DFT results

r2SCAN+rVV10 run on amorphous ZnSnO3, reaction Sn-O + NH3 → Sn-NH2 + H-O of one molecule with one Sn-O bond, at one 2.04 Å bond picked as typical, with the attacked Sn bonded to 6 O, and the leaving O to 2 Sn and 1 Zn at angles of 127° and 128° to the bond, in the product (remark: a learned potential made the glass; other bonds change too) finished: Bader charge of the attacked Sn = 2.51 e, Bader charge of the leaving O = -1.32 e, Bader charge of the molecule's N = -1.38 e, Bader charge of the transferred H = 0.66 e